- monoclinic hafnium oxide in P2_1/c, no. 14, Sr_Hf defect, charge -1, spin 1/2, about C1 symmetry, nucleus: Hf with 7 O at 2.04 to 2.23 Å, 6.77 Å from the atom with the most spin: hybrid DFT (HSE06) (remark: this charge is never the stable one; the isotropic part lacks core polarization) isotropic ¹⁷⁷Hf hyperfine coupling a 2.07 MHz, axial ¹⁷⁷Hf hyperfine coupling b (A∥ = a + 2b) 0.23 MHz